First-principles data

monoclinic Y₃Co₂Si₄ (C2/m) / r²SCAN / mean Bader charge on yttrium atoms 1.61 e / mean Bader charge on cobalt atoms -0.70 e / mean Bader charge on silicon atoms -0.86 e
LaNiGa (P21/c) / r²SCAN / mean Bader charge on lanthanum atoms 1.32 e / mean Bader charge on nickel atoms -0.83 e / mean Bader charge on gallium atoms -0.49 e
monoclinic Ca₃Mg₄Cu₂ (C2/m) / r²SCAN / mean Bader charge on calcium atoms 1.24 e / mean Bader charge on magnesium atoms 0.38 e / mean Bader charge on copper atoms -2.62 e
monoclinic Rb₂Cd₃Br₈ (C2/m) / r2SCAN+rVV10 / mean Bader charge on rubidium atoms 0.86 e / mean Bader charge on cadmium atoms 1.10 e / mean Bader charge on bromine atoms -0.63 e
monoclinic K₃Dy₂HoS₆ (C2/m) / r2SCAN+rVV10 / mean Bader charge on potassium atoms 0.80 e / mean Bader charge on dysprosium atoms 1.97 e / mean Bader charge on holmium atoms 1.97 e / mean Bader charge on sulfur atoms -1.39 e
Yb2YTaO7 (Cmcm) / r²SCAN / mean Bader charge on ytterbium atoms 2.16 e / mean Bader charge on yttrium atoms 2.28 e / mean Bader charge on tantalum atoms 3.04 e / mean Bader charge on oxygen atoms -1.38 e
monoclinic Tl₃YSb₂S₆ (C2/m) / r2SCAN+rVV10 / mean Bader charge on thallium atoms 0.60 e / mean Bader charge on yttrium atoms 2.00 e / mean Bader charge on antimony atoms 1.29 e / mean Bader charge on sulfur atoms -1.06 e
SrPbSe2 (P4/mmm) / r2SCAN+rVV10 / mean Bader charge on strontium atoms 1.51 e / mean Bader charge on lead atoms 0.93 e / mean Bader charge on selenium atoms -1.22 e